- In₂AlSb₃(100) (space group I4̄m2, No. 119), 9.2 Å film: PBE electron affinity 3.86 eV
- WC-type NbN(112̄0) (space group P6̄m2, No. 187), 8.8 Å film: PBEsol surface energy 3.22 J/m2